rev-vdW-DF2 predicts that cyclo[CH(SiH)CHCHCHCH] adsorbed on Si-terminated C49-TiSi2(021) (axes a < c < b) has a shortest bond from adsorbate Si to surface Si of 2.36 Å, a shortest bond from adsorbate Si to surface Ti of 2.81 Å, a shortest bond from adsorbate C to surface Si of 1.98 Å, a Si-H bond length within the adsorbate of 1.50 Å, a Si-C bond length within the adsorbate of 1.92 Å and a longest C-C bond length within the adsorbate of 1.56 Å.
rev-vdW-DF2 predicts that SiCl3 adsorbed on Si-terminated tetragonal MoSi2(112) (remark: some starts fell apart, so it may be short-lived) has a shortest bond from adsorbate Si to surface Si of 2.34 Å and a longest Cl-Si bond length within the adsorbate of 2.07 Å.